DFT results

Calculations on CaSe2Sn (R-3m) with DFT-HSE06 yield a calculated least direct gap of 1.44 eV and a calculated band gap with spin-orbit coupling of 1.38 eV.
Calculations on a (310) slab of CrLa2O6 (C2/c) (NSP calculation) with DFT-r2SCAN yield an ionization energy of 6.46 eV.
Calculations on AsCuGa2Te2 (I-4m2) with DFT-HSE06 yield a calculated least direct gap of 0.86 eV, a density of 5.68 g/cm³ and an energy above competing phases of 18 meV/atom.
Calculations on Ag3F7Hf (Cm) with DFT-r2SCAN yield an electronic permittivity by r2SCAN of 2.99.
Calculations on BeCu4Dy (P-6m2) with DFT-r2SCAN yield a volume of 13.9 Å³/atom.
With r2SCAN+rVV10, we obtain for the (221) surface of Li2PdSb (F-43m) a surface energy of 0.88 J/m2.
With DFT-r2SCAN, we obtain for the (201) surface of Ta11Al4 (P2/m) a surface energy of 2.61 J/m2.
With DFT-r2SCAN, we obtain for Hf5N2Zr3 (Ibam) an elongation of the equilibrium shape of 1.03, a flatness of the equilibrium shape of 1.002, a share of the equilibrium shape on its main form of face of 42 %, a mean surface energy of the equilibrium shape of 1.71 J/m², a formation energy of a 5 nm particle of -0.467 eV per atom and a sphericity of the equilibrium shape of 0.91.
Calculations on Ag2Cs2Te4Zr (C222) with G0W0 with the Bethe-Salpeter equation (from r2SCAN) yield an energy of the lowest direct exciton by G0W0 and the Bethe-Salpeter equation of 2.50 eV and a calculated binding energy of the exciton that the optical gap counts of 0.25 eV.
With RPBE, we obtain for a (041) slab of MoTa7 (Cmmm) an adsorption energy of whole H2O in RPBE of -0.36 eV.
Calculations on AlCu2InSe4 (I-4) with r2SCAN+rVV10 yield a bulk modulus of 69 GPa.
With the study of doping limits (r2SCAN, against HSE06's band edges), we obtain for B4 zinc monoxide a p-type doping limit above the valence-band top of -0.02 eV and a n-type doping limit below the conduction-band bottom of -1.90 eV.
Calculations on interstitial F in HfZrN2 (R-3m) with DFT-r2SCAN yield a binding energy of one added F atom of 0.39 eV, a volume that one added F atom takes up of 11.6 Å³ and a change of the cell's net moment with one F atom added of 0.00 μB.
With DFT-r2SCAN, we obtain for a (110) slab of Mo13V2 (P-1) a surface energy of 3.30 J/m2.
Calculations on a (011) slab of La3Ru (Pnma) with DFT-r2SCAN yield a work function of 2.58 eV.
With DFT-r2SCAN, we obtain for CaLa12Ni6 (Im-3) a surface energy of the lowest termination of the easiest face of 0.65 J/m².
With G0W0@r2SCAN (with r2SCAN's spin-orbit coupling added), we obtain for As2In3NaSe2 (P-4m2) a calculated least direct gap by G0W0 with spin-orbit coupling of 1.20 eV and a calculated excess of the least direct gap over the band gap by G0W0 with spin-orbit coupling of 0.00 eV.
Experiment gives Na2S4SnZn (tetragonal, I-4) a band gap of 3.1 eV. Calculations on Na2S4SnZn (Pc) with DFT-HSE06 yield a calculated least direct gap of 3.25 eV and a calculated band gap with spin-orbit coupling of 3.22 eV.
Calculations on a (100) slab of BZr2 (I4/m) with the study of adsorption in HSE06 (starting from r2SCAN's structures) yield an adsorption energy of O by HSE06 of -3.309 eV.
Calculations on OsMo17N36 (Cm) with DFT-r2SCAN yield a shear modulus of 208 GPa and a Young's modulus of 519 GPa.
With RPBE, we obtain for the (021) surface of NaNi5Ge3 (Cmcm) (slab: large) an adsorption energy of H by RPBE of -0.53 eV, an adsorption energy of S by RPBE of -1.36 eV and an adsorption energy of H less that of S by RPBE of 0.83 eV.
Calculations on CaMgS2 (R-3m) with r2SCAN+U, scaled to measurement yield an energy of Mn²⁺'s emission from r2SCAN+U of 1.96 eV.
Calculations on BrOTb (P4/nmm) with the study of doping limits (r2SCAN+rVV10, against HSE06's band edges) yield a n-type doping limit below the conduction-band bottom of -0.32 eV and a p-type doping limit above the valence-band top of 0.28 eV.
With r2SCAN+rVV10, we obtain for a (11-1) slab of O14S4Te (P2_1/c) an ionization energy of 9.28 eV.
With DFT-r2SCAN, we obtain for CaNi2Si (P6_3/mmc) a calculated band gap of 0.00 eV.
With r2SCAN+rVV10, we obtain for KPtSb2 (R3m) a formation energy of -0.53 eV/atom.
With DFT-HSE06, we obtain for double perovskite InO6Sr2Ta a formation energy of -2.77 eV/atom.
With DFT-r2SCAN, we obtain for a neutral vacancy on the N sublattice in wurtzite aluminium nitride (at the N-rich extreme) a formation energy of 6.65 eV.
With r2SCAN+rVV10, we obtain for a neutral Se vacancy in Ag2MgSiSe4 (I-42m) a change of the net moment by a vacancy of 0.00 μB.
Calculations on Cu at infinite dilution in Cr3Si-type Nb3Si with DFT-r2SCAN yield a heat of solution of Cu of 0.15 eV, a heat of solution of Cu at saturation of 0.18 eV, a change of volume by one atom of Cu of 0.9 Å³ and an excess of the heat at saturation over that from the element of 0.03 eV.
Calculations on O4TiV (C222_1) with r2SCAN+U+rVV10 yield a largest atomic moment of 0.81 μB, a magnetisation of 0.17 T and a lead of parallel spins over the best other order of 1 meV per magnetic atom.
Calculations on OsMo7Se16 (P1) with r2SCAN+rVV10 yield a bulk modulus of 47 GPa.